Si$_{2}$N$_{2}$O (space group Cmc2$_{1}$, #36), Fe$_{\mathrm{Si}}$ defect, in its lowest form at each charge | HSE (remark: the supercell may bias an open shell's anisotropy; not checked against measurements) | algebraically smallest eigenvalue of P$_{ij}$, the elastic dipole tensor, in the -2 charge state with E$_{F}$ at the valence-band edge (positive if the crystal expands): 8.9 eV | middle of the three eigenvalues of the elastic dipole P, charge state q = -2, Fermi level pinned at the VBM, P > 0 for expansion: 15.0 eV | largest elastic dipole eigenvalue at charge -2, Fermi energy at the valence-band maximum (positive if the lattice expands): 19.6 eV
monoclinic ZrO$_{2}$, Ti$_{\mathrm{Zr}}$ defect, in its lowest form at each charge | DD-r2SCAN (remark: not checked against measurements) | lowest eigenvalue of the elastic dipole tensor in charge state 0 (positive for lattice expansion): -10.9 eV | intermediate eigenvalue of the elastic dipole tensor in charge state 0 (positive for lattice expansion): -7.0 eV | highest principal component of the elastic dipole tensor, P$_{max}$ (charge state 0, positive for expansion of the host): -5.1 eV
A-La$_{2}$O$_{3}$, V$_{\mathrm{La}}$–V$_{\mathrm{O}}$ complex, in its lowest form at each charge | DD-r2SCAN (remark: the supercell may bias an open shell's anisotropy; not checked against measurements) | algebraically smallest eigenvalue of P$_{ij}$, the elastic dipole tensor, in the -2 charge state with E$_{F}$ at the valence-band edge (positive if the crystal expands): 4.4 eV | middle of the three eigenvalues of the elastic dipole P, charge state q = -2, Fermi level pinned at the VBM, P > 0 for expansion: 6.6 eV | largest elastic dipole eigenvalue at charge -2, Fermi energy at the valence-band maximum (positive if the lattice expands): 8.0 eV
tetragonal rutile SnO$_{2}$, N$_{\mathrm{O}}$ defect, in its lowest form at each charge | HSE (remark: not checked against measurements) | algebraically smallest eigenvalue of P$_{ij}$, the elastic dipole tensor, in the -1 charge state with E$_{F}$ at the valence-band edge (positive if the crystal expands): 2.8 eV | middle of the three eigenvalues of the elastic dipole P, charge state q = -1, Fermi level pinned at the VBM, P > 0 for expansion: 5.0 eV | largest elastic dipole eigenvalue at charge -1, Fermi energy at the valence-band maximum (positive if the lattice expands): 6.0 eV
monoclinic HfO$_{2}$ (space group P2$_{1}$/c, #14), N$_{\mathrm{i}}$ defect, in its lowest form at each charge | HSE (remark: the supercell may bias an open shell's anisotropy; not checked against measurements) | algebraically smallest eigenvalue of P$_{ij}$, the elastic dipole tensor, in the +2 charge state with E$_{F}$ at the valence-band edge (positive if the crystal expands): 3.9 eV | middle of the three eigenvalues of the elastic dipole P, charge state q = +2, Fermi level pinned at the VBM, P > 0 for expansion: 7.7 eV | largest elastic dipole eigenvalue at charge +2, Fermi energy at the valence-band maximum (positive if the lattice expands): 12.1 eV
AlN, Sn$_{\mathrm{Al}}$–V$_{\mathrm{Al}}$ complex, in the lowest form on its migration path | GGA-PBEsol (remark: a rival form or path lies close; not checked against measurements) | algebraically smallest eigenvalue of P$_{ij}$, the elastic dipole tensor, in the -2 charge state with E$_{F}$ at the valence-band edge (positive if the crystal expands): -2.3 eV | middle of the three eigenvalues of the elastic dipole P, charge state q = -2, Fermi level pinned at the VBM, P > 0 for expansion: 24.4 eV | largest elastic dipole eigenvalue at charge -2, Fermi energy at the valence-band maximum (positive if the lattice expands): 24.5 eV
HfZrO$_{4}$ (space group Pc, #7), Ti$_{\mathrm{i}}$ defect, an ordered alloy, in the lowest form on its migration path | r²SCAN (remark: depends on the cell's size; a rival form or path lies close; the supercell may bias an open shell's anisotropy; not checked against measurements) | algebraically smallest eigenvalue of P$_{ij}$, the elastic dipole tensor, in the +2 charge state with E$_{F}$ at the valence-band edge (positive if the crystal expands): 18.9 eV | middle of the three eigenvalues of the elastic dipole P, charge state q = +2, Fermi level pinned at the VBM, P > 0 for expansion: 19.7 eV | largest elastic dipole eigenvalue at charge +2, Fermi energy at the valence-band maximum (positive if the lattice expands): 30.4 eV
anatase TiO2 (space group I41/amd), interstitial F, in the lowest form on its migration path | HSE (remark: a rival form or path lies close; not checked against measurements) | algebraically smallest eigenvalue of P$_{ij}$, the elastic dipole tensor, in the +1 charge state with E$_{F}$ at the valence-band edge (positive if the crystal expands): 5.2 eV | middle of the three eigenvalues of the elastic dipole P, charge state q = +1, Fermi level pinned at the VBM, P > 0 for expansion: 6.6 eV | largest elastic dipole eigenvalue at charge +1, Fermi energy at the valence-band maximum (positive if the lattice expands): 7.2 eV